First-principles data

monoclinic Rb2Li2ThSe4 (C2/m) by r²SCAN+rVV10 -> magnitude of the Li quadrupole coupling constant 0.037 MHz, frequency of the uppermost Li NQR line 0.020 MHz, thorium electric field gradient (V_zz) 14.8 ×10²¹ V/m², electric field gradient asymmetry η at the thorium nucleus 0.24, magnitude of the Th quadrupole coupling constant 1110 MHz, frequency of the uppermost Th NQR line 329 MHz